LuGaAl$_{2}$O$_{6}$ (R3m) was studied in r2SCAN+D3(BJ)-ATM (remark: doubtful: it includes the strain energy of another functional's geometry), where its ΔH$_{f}$ equals -3.0 eV atom⁻¹.
MoCu4 (R-3m) was studied in MACE-MPA-0 (machine-learned potential), where its ΔH$_{f}$ equals 0.2 eV atom⁻¹.